{"compound": "PtZn2", "space_group": "Fm-3m, No. 225", "method": "PBE+SOC", "density of electronic states g(E) within roughly 0.2 eV on either side of the Fermi level [states/eV per atom]": 0.306, "average band velocity magnitude at EF [10⁵ m/s]": 9.795}
{"compound": "HfTiSi2", "space_group": "P21/m, No. 11", "system": "+2% uniaxial strain along [010], other dimensions held", "method": "LDA", "density of electronic states g(E) within roughly 0.2 eV on either side of the Fermi level [states/eV per atom]": 0.263, "tension-positive uniaxial stress [GPa]": 5.308}
{"compound": "Li2AuSn", "space_group": "F-43m, No. 216", "method": "SCAN", "density of electronic states g(E) within roughly 0.2 eV on either side of the Fermi level [states/eV per atom]": 0.236, "average band velocity magnitude at EF [10⁵ m/s]": 11.06}
{"compound": "LaNi2Sn2", "space_group": "I4/mmm, No. 139", "method": "r²SCAN", "density of electronic states g(E) within roughly 0.2 eV on either side of the Fermi level [states/eV per atom]": 0.719}